Simulation summary

| Formula | Symmetry | Case | Theory | Remark | Result |
|---|---|---|---|---|---|
| scandium zirconium nitride Sc5ZrN6 | C2/m, #12 | O dopant on a N site (O_N) (site 2 of 2), 1 in 18 | HSE03 | - | average DOS within approximately ±0.4 eV of the Fermi level 0.147 states/eV per atom |
| barium gold indium oxide Ba2AuInO4 | P4/mmm, #123 | neutral Ba vacancy (V_Ba), 32-atom cell | PBEsol | doubtful: the moment doesn't fit the electron count, so bands are partly filled on this k-mesh | total magnetization of the cell 1.778 μ_B; largest atomic spin magnetic moment 0.143 μ_B |